PET-OMAD-S (machine-learned potential) gives MoV2O8 (space group Cmm2) (+1% biaxial strain in the (010) plane) an elastic strain energy of 1.235 meV per atom and an average in-plane normal stress (+ tensile, − compressive) of 1.503 GPa.
r2SCAN-L gives NiFeCaSi2 (space group I-4m2) (-1% biaxial strain in the (001) plane) an elastic strain energy of 2.554 meV per atom and an average in-plane normal stress (+ tensile, − compressive) of -2.602 GPa.
PET-OMat-S (machine-learned potential) gives Cu5Ge (space group R32) (+1.5% uniaxial strain along [11-20]) an elastic strain energy of 0.717 meV per atom and a uniaxial normal stress (compression negative) of 1.312 GPa.
MACE-MPA-0 (machine-learned potential) gives Mg3BN3 (space group P4/mmm) (+2% biaxial strain in the (001) plane, other dimensions held) an elastic strain energy of 5.877 meV per atom and an average in-plane normal stress (+ tensile, − compressive) of 4.208 GPa.
PET-OMat-S (machine-learned potential) gives ordered Zr0.5Ti0.5Co (space group Fm-3m) (-2.4% biaxial strain in the (111) plane, other dimensions held) an elastic strain energy of 16.90 meV per atom and an average in-plane normal stress (+ tensile, − compressive) of -7.923 GPa.
PET-MAD-S 1.6+D3(BJ) (machine-learned potential) gives Hg5MgS2Te4 (space group P3m1) (+1.2% biaxial strain in the (0001) plane) an elastic strain energy of 1.942 meV per atom and an average in-plane normal stress (+ tensile, − compressive) of 0.833 GPa.
rev-vdW-DF2 gives Bi6S2Te7 (space group C2/m) (-4.5% biaxial strain in the (100) plane, other dimensions held) an elastic strain energy of 46.80 meV per atom and an average in-plane normal stress (+ tensile, − compressive) of -5.655 GPa.
PET-OMat-S (machine-learned potential) predicts that Al2Ni2PtCu (space group Amm2) (+0.8% uniaxial strain along [001]) has an elastic strain energy of 0.265 meV per atom and a uniaxial normal stress (compression negative) of 0.885 GPa.
DFT-r2SCAN predicts that Cu6Ag6RuCo3 (space group Pm) (+0.5% uniaxial strain along [100]) (remark: doubtful) has an elastic strain energy of 0.099 meV per atom and a uniaxial normal stress (compression negative) of 0.619 GPa.
MACE-MPA-0 (machine-learned potential) gives VNaCs2I6 (space group P-3m1) (+4.5% shear strain between [1-100] and [0001]) an elastic strain energy of 0.824 meV per atom and a shear stress σ_s of 0.122 GPa.
rVV10 predicts that C6H8Cl2N2Pd (space group P2/c) (+2% biaxial strain in the (010) plane, other dimensions held) has an elastic strain energy of 1.087 meV per atom and an average in-plane normal stress (+ tensile, − compressive) of 0.723 GPa.
rev-vdW-DF2 gives Bi4Se3Te3 (space group R3m) (+2.4% uniaxial strain along [11-20], other dimensions held) an elastic strain energy of 4.051 meV per atom and a uniaxial normal stress (compression negative) of 1.686 GPa.
DFT-r2SCAN gives MoW2Ta3 (space group Cmmm) (+0.5% biaxial strain in the (100) plane) (remark: doubtful) an elastic strain energy of 0.655 meV per atom.
DFT-r2SCAN gives GaAgSe2O8 (space group C2/m) (+3.6% uniaxial strain along [001]) an elastic strain energy of 1.690 meV per atom and a uniaxial normal stress (compression negative) of 1.420 GPa.
PET-MAD-S 1.6 (machine-learned potential) gives W4Ir2PtAg (space group Pmm2) (-0.5% biaxial strain in the (001) plane) an elastic strain energy of 1.230 meV per atom and an average in-plane normal stress (+ tensile, − compressive) of -2.631 GPa.
DFT-r2SCAN predicts that WCo2Si3 (space group P-4m2) (+0.8% biaxial strain in the (001) plane) has an elastic strain energy of 2.019 meV per atom and an average in-plane normal stress (+ tensile, − compressive) of 3.074 GPa.